Crystal; Space group; Case; Theory; Remark; Result
HgN2; C2/m, monoclinic; -; HSE03; -; mean electron mass 0.14 electron masses
In3Se2S2 (010) surface; C2/m, monoclinic; 3.9 Å film; r2SCAN; -; density of states within about 0.2 eV of the Fermi level 0.658 states/eV per atom
CdBi2; I4_122, tetragonal; Ag substitutional on Cd, 1 in 8; SOGGA; -; density of states within about 0.4 eV of the Fermi level 0.438 states/eV per atom
BaAg2BiAs (100) surface; P4/nmm, tetragonal; 4.7 Å film; r2SCAN; -; surface energy 0.6 J/m²
CaLaSi2; Cmcm; (001) surface, 16.4 Å film; GAM; -; work function 3.6 eV
Pd2In; C2/m, monoclinic; -; PET-OMAD-S (machine-learned potential); -; volume 16 Å³ per atom
V4W5 (001) surface; C2/m, monoclinic; 19.5 Å film; PBEsol; -; work function 3.7 eV
Cd5ZnS5Se; Cm, monoclinic; As substitutional on S (site 1 of 5), 20% As; r2SCAN; doubtful; calculated widest gap near the Fermi level 0.457 eV